{"compound": "Si dangling bond (backed by two Si and one Ge) with N in place of the Si near the interface of HfO2/SiO2 on Si0.75Ge0.25(001) strained to Si", "system": "Si0.75Ge0.25 side, 0.5 Å from interface 1, i.e. the upper (001) face of Si0.75Ge0.25 meeting SiO2", "method": "HSE", "remark": "one site in one model", "net spin moment (charge state -1) [μB]": 1, "length of the N atom's shortest bond, to Si (charge state -1) [Å]": 1.73, "intrinsic atomic orbital (IAO) charge of the N atom (charge state -1) [e]": -1.02, "largest Hirshfeld spin of one atom, on Ge (charge state -1) [μB]": 0.32}
{"compound": "germanium (space group Fd-3m) with a substitutional indium concentration of 1.4×10²¹ atoms/cm³ (3.12 at.%)", "system": "periodic neutral impurities, r2SCAN lattice of the undoped host, spin-orbit coupling neglected, conduction band minimum taken at the L point", "method": "TASK on r2SCAN geometries", "remark": "not checked against measurements", "number of free holes per dopant": 1}
{"compound": "MgRuSn4", "space_group": "I4/mcm", "system": "r2SCAN structure", "method": "r2SCAN + Boltzmann transport with a constant mean free path", "remark": "this method missed its lab check; the mean Hall coefficient's sign depends on the scattering that is assumed; so anisotropic that a polycrystal's value can lie far from the mean", "ordinary weak-field Hall coefficient at 295 K (negative if electron-like) (field along a) [×10⁻¹⁰ m³/C]": -15.2, "ordinary weak-field Hall coefficient at 295 K (negative if electron-like) (field along c) [×10⁻¹⁰ m³/C]": -25.6, "ordinary weak-field Hall coefficient at 295 K (negative if electron-like) (averaged over directions) [×10⁻¹⁰ m³/C]": -18.6}
{"compound": "breaking of the Ga–O bond in the Ga2O3 model compound Ga(OH)2(H2O)-OGa(OH)2(H2O) by the HO2⁻ ion (its O–O bond remaining unbroken) under aqueous conditions", "system": "3 additional explicit water molecules, 1 M etchant, pathway in which the metal first binds the incoming group", "method": "ωB97M-V/SMD//B3LYP-D4", "remark": "this method missed its lab check; the change with temperature is unreliable; the metal has fewer neighbors than in many solids, so may react far more easily than its film; the metal may hold too few waters; ωB97M-V's barriers on metals are below measured ones; forms with a further bridge, which can be much lower, were left out", "Gibbs energy barrier at 80 °C (largest rise from the reactants or any minimum reached first) [kJ/mol]": 42.6, "log10 of the Eyring rate per bond in s⁻¹ (80 °C, 1 mol/L of etchant)": 6.6}